DFT results

formula; space group; system; method; remark; result
tetragonal SrMnPdAs2; I-4m2; (100) slab, d_slab = 6.2 Å; PBEsol; -; WF 3.90 eV
trigonal Ta2NbWS8; P3m1; Sc atom occupying a Ta lattice site (site 2 of 2), 1-in-6 replacement; r²SCAN+rVV10; doubtful: it includes the strain energy of another functional's geometry; substitution energy E_sub -0.39 eV
tetragonal ScPdAuAg; I-4m2; neutral Sc-on-Au antisite defect, 32-site supercell, all Δμ = 0 relative to the elemental phases; r²SCAN+SOC; doubtful: it includes the strain energy of another functional's geometry; formation energy 0.79 eV
In3AlP2As2; Cmm2; S substituting for As, 1 in 8; r2SCAN; -; substitution energy E_sub 0.41 eV
tetragonal TiPd3; I4/mmm; (100) slab, d_slab = 3.9 Å; MACE-MPA-0 (machine-learned potential); -; specific surface energy 1.55 J m-2
orthorhombic Ba2HgAs2; Cmc21; -; r2SCAN; -; electron band mass 0.13 m_e
monoclinic InGaAl2N4; Pm; -; r2SCAN; -; "length of lattice vector a 5.239 Å; unit-cell edge length b 3.213 Å; c 11.22 Å"
monoclinic BiTeSe4; P2/m; nanosheet, 2L; rVV10; -; cleavage energy 0.47 J m-2
Zr4N5; C2/m; -; HISS; -; DOS near EF (about ±0.4 eV) 0.171 states/eV per atom
InGa3; -; film with its surfaces parallel to the (100) planes, t_film ≈ 8 Å, surface ∥ parent {110}_tet, Pd replacing the outermost Ga; r2SCAN; -; WF 4.00 eV
hexagonal MgGa2; P63/mmc; (0001) slab, d_slab = 10.2 Å; PBEsol; -; specific surface energy 1.38 J m-2
rhombohedral Ti7MoC4; R3m; -; PBEsol; -; DOS near EF (about ±0.4 eV) 0.651 states/eV per atom
NiAs-type ScTe; P63/mmc; -; HSE06; -; DOS near EF (about ±0.4 eV) 0.539 states/eV per atom
monoclinic Pd3InSn; C2/m; (100) slab, d_slab = 9.7 Å; PBEsol; doubtful; DOS near EF (about ±0.2 eV) 0.436 states/eV per atom
trigonal SrLaCu2Sb2; P-3m1; (11-20) slab, d_slab = 8.8 Å; N12-SX; -; DOS near EF (about ±0.2 eV) 0.231 states/eV per atom
RhSb3Se8; R-3m; -; LAK; -; DOS near EF (about ±0.4 eV) 0.365 states/eV per atom
K4Ta3NbO12; Im-3m; Zr substituting for Ta, 1 in 6; HSE06; -; "calculated widest DOS gap near the Fermi level EF 3.076 eV; calculated highest occupied to lowest unoccupied eigenvalue gap 0.000 eV; maximum spin magnetic moment on a single atom 0.072 μB"
orthorhombic YNiCu; Pmma; (100) slab, d_slab = 10.0 Å; WC; doubtful: it includes the strain energy of another functional's geometry; specific surface energy 1.77 J m-2
rhombohedral ZrPd4Al3; R-3m; -; PBEsol; -; incompressibility 150 GPa
orthorhombic Nb4W2Si3Ge; Amm2; -; rev-vdW-DF2; doubtful: it includes the strain energy of another functional's geometry; ΔEf -0.35 eV atom⁻¹
orthorhombic SrPdIn2Ga2; Cmc21; -; LDA; -; DOS near EF (about ±0.4 eV) 0.363 states/eV per atom
ZrTi3Te8; -; neutral Te vacancy (next to 2 Ti and 1 Zr) in a sheet, 36-site supercell, all Δμ = 0 relative to the elemental phases; HSE06; doubtful: it includes the strain energy of another functional's geometry; formation energy 2.11 eV
tetragonal MgScZr2C; P4/mmm; Mn atom occupying a Mg lattice site, 1-in-8 replacement; PET-OMat-S (machine-learned potential); -; substitution energy E_sub 1.17 eV
tetragonal Mg7CuO8; P4/mmm; -; WC; -; DOS near EF (about ±0.4 eV) 0.137 states/eV per atom
monoclinic YSc3CNS2; C2/m; -; r2SCAN; -; "mass density 4.141 g/cm^3; average distance from each atom to its closest neighbor 2.428 Å; length of lattice vector a 12.10 Å; unit-cell edge length b 6.953 Å; c 7.203 Å; angle β between the conventional lattice vectors a and c 123.8 deg"
rhombohedral FeCo3; R-3m; (11-20) slab, d_slab = 4.9 Å; HISS; -; "DOS near EF (about ±0.2 eV) 0.134 states/eV per atom; spin polarization ratio near the Fermi energy 97.16 %; maximum spin magnetic moment on a single atom 3.383 μB"
Y3SnTe2; C2/c; -; LDA; -; DOS near EF (about ±0.4 eV) 0.347 states/eV per atom
monoclinic Bi2Sb4SeTe8; Cm; -; HSEsol; -; "calculated direct band gap 0.580 eV; orientationally averaged effective hole mass (harmonic average) 0.178 m_e"
tetragonal CaZnGa3; I-4m2; -; PBEsol; -; "DOS near EF (about ±0.2 eV) 0.199 states/eV per atom; Voigt–Reuss–Hill shear modulus 39.09 GPa; modulus of elasticity (Hill average) 97.31 GPa; c11 103.3 GPa; c12 38.64 GPa; c13 36.66 GPa"
tetragonal Na2RaSnSe4; I-42m; -; r2SCAN; -; orientationally averaged effective hole mass (harmonic average) 1.127 m_e
monoclinic Ba2ZnO3; C2/c; -; MACE-MPA-0 (machine-learned potential); -; ΔEf -2.31 eV atom⁻¹
tetragonal VRu4Si3; P4/mmm; neutral Ru-on-vanadium antisite defect, 32 atoms per supercell; PBEsol+DMFT; -; "maximum PM-phase persistent d-shell moment 0.990 μB; maximum instantaneous local moment of a d shell 1.974 μB"